Simulation summary

compound  symmetry  system  method  remark  result
orthorhombic Zr₂TiN  Immm  -  PBEsol+DMFT  -  largest lasting magnetic moment of any d shell in the paramagnetic regime 0.138 μ_B; largest instantaneous d-shell moment m_inst 1.551 μ_B; quasiparticle mass enhancement 1/Z 1.084
tetragonal ZnAl  P4/nmm  (100) face, 12.7 Å film  DFT (r2SCAN)  -  average nearest-neighbor distance ⟨dNN⟩ 2.689 Å; film thickness (nucleus to nucleus) 11.04 Å; minimum interatomic distance 2.621 Å
AgC2N3  Pnma  Te substituting for Ag, 1 in 8  hybrid DFT (HSE06)  doubtful: it includes the strain energy of another functional's geometry  substitution energy 1.58 eV
orthorhombic SrRu₂Ge₂  Fddd  (001) face, 9.7 Å film  DFT (r2SCAN)  -  average nearest-neighbor distance ⟨dNN⟩ 2.538 Å; film thickness (nucleus to nucleus) 9.027 Å; minimum interatomic distance 2.316 Å
tetragonal Zn₃Se₂S  I4̄m2  -  PET-MAD-S 1.6 (machine-learned potential)  -  bulk elastic modulus 65 GPa
orthorhombic ordered PbS₀.₇₅Se₀.₂₅  Fmm2  neutral sulfur-on-lead antisite (next to 5 S and 1 Se), 32-atom cell  DFT (r2SCAN)  -  mean radial displacement of the defect's first coordination shell (positive outward) 0.088 Å; max. displacement of host atoms 0.295 Å
orthorhombic CoAg₃Ti₄  C222  -  DFT-PBEsol  -  R at 589 nm 58.06 %; refractive index n (λ = 589 nm) 3.162; k at 589 nm 3.582; refractive index n (λ = 193 nm) 1.400; k at 193 nm 2.083
Ir₃Rh  -  (0001) film, about 11 Å thick  DFT (LDA)  -  vacuum work function 5.86 eV
Ti2CoGa3  P63/mmc  (10-10) surface, 8.7 Å film  r2SCAN+rVV10  -  magnetic moment per atom 0.49 μB per atom
cubic NbMnRuIr  F4̄3m  (110) face, 8.7 Å film  DFT (LDA)  -  magnetic moment per atom 0.96 μB per atom
rhombohedral ordered Ga₀.₈Al₀.₂P₀.₂Sb₀.₈  R3m  cadmium substituting for gallium (site 3 of 4), 1 in 12  DFT-PBEsol  doubtful: it relaxed to a cell whose proportions differ from the given one's by over 8%  substitution energy 0.70 eV
tetragonal AuIn₈  I4/mmm  (100) face, 9.8 Å film  hybrid DFT (HSE06)  doubtful: it includes the strain energy of another functional's geometry  surface energy per unit area 0.35 J m⁻²
monoclinic AgIBr₂  C2/m  (100) face, 14.7 Å film  DFT (r2SCAN)  -  ionization energy 5.91 eV
Y5AsSb4  I4/mmm  (100) surface, 6.4 Å film  DFT (r2SCAN)  -  density of states within about 0.2 eV of the Fermi energy 0.377 states/eV per atom
orthorhombic BaSrSi  Pnma  -  HISS+SOC  -  electron effective mass 0.19 mₑ
hexagonal ordered Hf₀.₅Zr₀.₅As₀.₅P₀.₅  P6̄m2  neutral hafnium-on-zirconium antisite, 32-atom cell  DFT (r2SCAN)  -  density of states within about 0.4 eV of the Fermi energy 0.276 states/eV per atom
C15 ZrMo2  Fd-3m  neutral Zr-on-Mo antisite, 24-atom cell  DFT (r2SCAN)  -  mean radial displacement of the defect's first coordination shell (positive outward) 0.053 Å; max. displacement of host atoms 0.057 Å
Fe2Cu4Al5In3  C2  -  DFT (r2SCAN)  -  ρ_calc 6.400 g cm⁻³; average nearest-neighbor distance ⟨dNN⟩ 2.541 Å; lattice constant a 6.019 Å; b-axis lattice constant 12.00 Å; cell parameter along the c axis 6.071 Å; β (conventional cell) 90.56 deg
chalcopyrite CdSiAs₂  -  selenium substituting for silicon, 1 in 10  hybrid DFT (HSE06)  doubtful: it includes the strain energy of another functional's geometry  substitution energy 2.43 eV
orthorhombic Mg₂AgF₅  Cmcm  -  DFT (r2SCAN)  -  computed largest spacing between adjacent energy levels near the Fermi level 2.779 eV; computed energy gap between occupied and unoccupied states 2.779 eV
tetragonal Fe₂Co₅Ni₂Si  P4/mmm  (110) face, 6.9 Å film  DFT-PBEsol  -  vacuum work function 4.78 eV
PbCd5S3Se3  Cm  neutral S vacancy (next to 4 Cd), 36-atom cell  hybrid DFT (HSE06)  -  computed largest spacing between adjacent energy levels near the Fermi level 2.103 eV; computed energy gap between occupied and unoccupied states 2.103 eV
rhombohedral La₃InO  R3̄m  -  hybrid DFT (HSE06)  -  density of states within about 0.4 eV of the Fermi energy 0.522 states/eV per atom
BaNiCu2  R3m  neutral Ni vacancy, 32-atom cell, from the pure elements  DFT-PBEsol  -  defect formation enthalpy ΔHf 0.68 eV